Simulation summary

amorphous SiO2 with 4.1 × 10¹⁴ F atoms/cm², etch step (*O)2SiF2 + HCl(g) → (*O)SiClF2 + *OH (HCl breaking the Si-O back bond; once the site has reacted with 1 HF), site: Si, initial bonds: F 1.56 Å, F 1.57 Å, O 1.60 Å, O 1.60 Å, bond broken: 1.60 Å, cell area: 1.45 nm² / RPBE//r2SCAN+rVV10 (remark: not checked against measurements; one patch of a glass that a learned potential made; one site of one small amorphous model; the surface is metastable, as it has a lower form) / E_ads = E(surface + reactant) − E(surface) − E(reactant): 0.04 eV / relative energy of the product (separated reactants = 0): 0.37 eV / reaction energy from separated reactants to product at the most favorable site found: 0.35 eV
clean adatom-covered Ge(111)-(2×2) surface, reaction SiH2I2(g) → SiH2I* + I* (dissociative adsorption; SiH2I goes to the Ge rest atom and I to the Ge adatom) at an adatom and the nearest rest atom (bare Ge and bare Ge), 1.66 nm² surface cell / RPBE//r2SCAN+rVV10 (remark: not checked against measurements) / adsorption energy before reaction, E(adsorbed) − E(separated): 0.20 eV / product energy referenced to the separated reactants: -0.70 eV
β-Si3N4(0001) (θ_F = 6.0 nm⁻², θ_NH = 6.0 nm⁻²), ligand transfer F* + AlCl(CH3)2 → Cl* + AlF(CH3)2, which hands Cl to a top Si atom (originally bonded to 3 N and 1 F), 1.50 nm² surface cell / rev-vdW-DF2//r2SCAN+rVV10 (remark: not checked against measurements) / E_ads of the reactant prior to reaction (more negative = stronger binding): -0.75 eV / energy change of reaction, separated reactants to products after desorption: 0.34 eV